DFT results

Crystal & Symmetry & Case & Method & Result \\
\hline
Co$_3$Pt$_7$ & C2/m & - & r²SCAN & net magnetic moment 0.88 μB/atom \\
(001) NaFe$_4$In$_2$SbO$_{12}$ surface & Pmna & - & r²SCAN+U & surface energy 1.29 J/m2 \\
NiAs-type chromium monoselenide & - & - & r²SCAN+rVV10 & magnetisation with spins free to turn 0.70 T; lead of the lowest order, collinear or not, over parallel spins 31 meV per magnetic atom \\
TaReIr & I41/amd & - & r²SCAN & bulk modulus 315 GPa \\
Cu$_3$IrO$_5$ & P6$_3$/mmc & - & r²SCAN & formation energy -0.50 eV/atom \\
In$_2$GeTe$_4$ & I$\bar{4}$ & - & r²SCAN+rVV10 & formation energy -0.22 eV/atom \\
MnTh2N3 & Immm & (013) surface & GGA-PBEsol & work function 3.41 eV \\
Cs4CuGaSe4 & I222 & - & r²SCAN+rVV10 & volume 34.7 Å³/atom \\
Ir$_2$SiO$_6$ & P6$_3$/mcm & - & r²SCAN & density 7.19 g/cm³; energy above competing phases 388 meV/atom; cohesive energy 5.25 eV/atom; states at Fermi level 0.06 per eV per atom \\
Li$_3$WO$_4$(OH) & P6$_3$mc & - & r²SCAN & volume 14.4 Å³/atom \\
SrInRuO$_5$ & C2/m & - & r²SCAN & net magnetic moment 0.00 μB/atom \\
magnesium aluminium oxide spinel & Fd$\bar{3}$m & - & HSE & calculated band gap 7.18 eV \\